{"compound": "GaN", "system": "Be substituting for Ga next to Zn substituting for Ga, charge -1, spin 1/2, about C1 symmetry, nucleus: Be with 4 N at 1.80 to 1.83 Å, part of the defect, 1.81 Å from the atom with the most spin", "method": "HSE06", "smallest-magnitude principal ⁹Be hyperfine value [MHz]": 1.99, "middle in absolute value of the three ⁹Be principal hyperfine couplings [MHz]": 4.65, "⁹Be hyperfine tensor principal value of greatest absolute size [MHz]": 5.22}